{"compound": "Ge2 S7 Se1 Si1 Sn1", "space_group": "P1", "method": "WC", "remark": "doubtful: it includes the strain energy of another functional's geometry", "energy of mixing from SnGe2SiSe8 and SnGe2SiS8 in the P2 structure [meV/atom]": 6.218}